Simulation summary

PBEsol gives ordered GaAs$_{0.75}$Sb$_{0.25}$ in No. 8 a length of lattice vector a of 13.54 Å, a length of lattice vector b of 4.088 Å, a c of 7.077 Å, a ρ of 5.386 g/cm^3, a ⟨d$_{NN}$⟩ of 2.469 Å and a lattice parameter β (conventional cell) of 100.1 deg. PBE gives CoGeNiSi in No. 11 (+1.5% [001] uniaxial strain) a length of lattice vector a of 5.241 Å, a length of lattice vector b of 3.267 Å, a c of 6.012 Å, a ρ of 7.045 g/cm^3, a ⟨d$_{NN}$⟩ of 2.310 Å and a minimum first-shell distance around Si of 2.263 Å. PBE gives GeHf$_6$Ni$_{16}$Sn$_6$ in No. 225 a length of lattice vector a of 12.04 Å. PBEsol predicts that Al$_2$CaO$_6$Zr in No. 155 has a length of lattice vector a of 5.208 Å, a c of 12.52 Å, a ρ of 4.763 g/cm^3 and a ⟨d$_{NN}$⟩ of 1.932 Å. PBEsol predicts that CoCuSi$_4$ in No. 166 has a length of lattice vector a of 3.853 Å, a c of 18.82 Å, a ρ of 4.833 g/cm^3, a ⟨d$_{NN}$⟩ of 2.312 Å, a minimum first-shell distance around Si of 2.274 Å and a d$_{max}$ from Si to its first coordination shell of 2.729 Å. PBE gives Co$_3$NiSb$_{12}$ in No. 148 a length of lattice vector a of 12.94 Å and a c of 7.910 Å. r²SCAN gives Cd$_4$PbTe$_5$ in No. 12 a length of lattice vector a of 14.46 Å, a length of lattice vector b of 4.373 Å, a c of 10.68 Å, a ρ of 7.337 g/cm^3, a ⟨d$_{NN}$⟩ of 3.036 Å and a lattice parameter β (conventional cell) of 119.8 deg. PBEsol gives O$_8$ScTa$_2$Y in No. 3 (-1.6% [010] uniaxial strain) a length of lattice vector a of 4.991 Å, a length of lattice vector b of 5.560 Å, a c of 5.180 Å, a ρ of 7.222 g/cm^3, a ⟨d$_{NN}$⟩ of 1.964 Å and a minimum first-shell distance around Y of 2.187 Å. PBEsol predicts that AlAs$_6$Ga$_5$ in No. 8 (+1.6% [001] uniaxial strain) has a length of lattice vector a of 20.91 Å, a length of lattice vector b of 4.009 Å, a c of 7.074 Å, a ρ of 4.920 g/cm^3, a ⟨d$_{NN}$⟩ of 2.464 Å and a minimum first-shell distance around As of 2.461 Å. PBEsol predicts that SnBi5 in P-62m (remark: doubtful: the k-mesh, or the interpolation on it, may be too coarse) has a length of lattice vector a of 6.069 Å and a c of 5.562 Å. r²SCAN predicts that BrCl$_2$CsPb in No. 123 has a length of lattice vector a of 5.664 Å, a c of 5.959 Å, a ρ of 4.264 g/cm^3, a ⟨d$_{NN}$⟩ of 3.096 Å, a minimum first-shell distance around Cl of 2.832 Å and a d$_{max}$ from Cl to its first coordination shell of 2.832 Å. PBE gives ErZr2V3Si6 in Immm a length of lattice vector a of 5.266 Å, a length of lattice vector b of 8.141 Å and a c of 18.00 Å.